Compound	Symmetry	System	Method	Distance from the V atom to its nearest neighbour, Se (charge 0) [Å]	Displacement of the V atom from the lattice site (charge 0) [Å]
alpha-GeSe	Pnma	vanadium (V, which isn't a vacancy) on Ge's site	DD-RSH-CAM	2.60	0.75